Simulation summary

gas-phase reaction of IrCl3 with N2H4 giving the oxidative-addition product Ir(NH2)2Cl3; PW6B95-D3(BJ)//ωB97X-D3(BJ) (remark: the same calculation in ωB97M-V missed its lab check on transition metals' reaction enthalpies; strong spin-orbit coupling is left out); reaction enthalpy at 298 K -271.8 kJ/mol
reaction Ti(CH3)(NH3)Cp2* → Ti(CH3)Cp2* + NH3* on N/Ti-terminated TiN(100); optB88-vdW//rev-vdW-DF2 (remark: the same calculation in rev-vdW-DF2 missed its lab check); activation barrier from the adsorbed reactant 0.33 eV